DFT results

- In4NP2As (Pmm2), neutral In vacancy (next to 2 As and 2 P), 32-atom cell, from the pure elements: GGA-PBEsol formation energy 3.13 eV
- Sn4P7N (No. 146): r²SCAN E_f 0.06 eV atom⁻¹